Computed values

compound & space group & case & functional & remark & isotropic part of the ¹³⁹La hyperfine tensor [MHz] & anisotropic HF constant b of ¹³⁹La (defined by A∥ = a + 2b) [MHz] \\
\hline
hexagonal La₂O₃ & - & titanium incorporated on the lanthanum sublattice (Ti_La), charge +2, spin 1/2, about Cs symmetry, nucleus: La with 7 O at 2.31 to 2.69 Å, 2.67 Å from the atom with the most spin & HSE06 & the isotropic part lacks core polarization & -1.93 & 27.1 \\
monoclinic ZrO₂ & P2₁/c & lanthanum–chlorine defect pair (La_Zr–Cl_O), charge -1, spin 1/2, on the O site with 3 Zr at a mean 2.09 Å, about C1 symmetry, nucleus: La with 6 O at 2.24 to 2.47 Å and 1 Cl at 2.78 Å, part of the defect, 3.66 Å from the atom with the most spin & PBEsol on HSE06 geometries & hardly checked against measurements for such a metal; the isotropic part lacks core polarization & -2.44 & 0.96 \\
monoclinic HfO₂ & - & niobium–lanthanum defect pair (Nb_Hf–La_Hf), charge +1, spin 1/2, about C1 symmetry, nucleus: La with 7 O at 2.30 to 2.42 Å, part of the defect, 4.38 Å from the atom with the most spin & DD-PBE0 on HSE06 geometries & the isotropic part lacks core polarization & 119 & 39.0 \\
zircon-type ZrSiO₄ & - & lanthanum–fluorine defect pair (La_Zr–F_O), charge +1, spin 1/2, about C1 symmetry, nucleus: La with 7 O at 2.25 to 2.46 Å and 1 F at 2.41 Å, part of the defect, 4.87 Å from the atom with the most spin & DD-PBE0 on HSE06 geometries & the defect's images may have set the spin's place; the isotropic part lacks core polarization & 10.9 & 6.66 \\